{"formula": "fragmentation of adsorbed CH3NH2 into CH3 and NH2 adspecies on Si-terminated Mo3Si(110)", "xc": "RPBE//rev-vdW-DF2", "activation barrier from the adsorbed reactant [eV]": 2.19, "energy of the transition state relative to the gas-phase reactant [eV]": 1.57}